formula & system & method & remark & ⟨ICOHP⟩ of F–Ga bonds, added F bound to 1 Ga [eV] & mean F-Ga bond order (ICOBI) for added F bonded to 1 Ga \\
\hline
a rearranged form of amorphous InGaZnO4 with OH, after replacing 3.4 OH per nm² by F & 1.16 nm² cell & r2SCAN+rVV10 & from a provisional projection; one patch of a glass that a learned potential made & -6.91 & 0.65 \\
GaN (0001) face bearing H$_2$O on one in four first-layer Ga atoms and OH on all the others, once F has displaced 1.0 OH/nm² & 1.05 nm² cell & r2SCAN+rVV10 & from a provisional projection; the polar slab has an unscreened field; the starting surface has a lower form & -6.49 & 0.58 \\